{"compound": "Rb₂SnBr₆ (rubidium hexabromostannate)", "space_group": "P3̄m1", "method": "DFT-r2SCAN", "electronic permittivity by r2SCAN": 3.36}
{"compound": "K₂MgH₄", "space_group": "I4/mmm", "method": "DFT-r2SCAN", "electronic permittivity by r2SCAN": 2.97}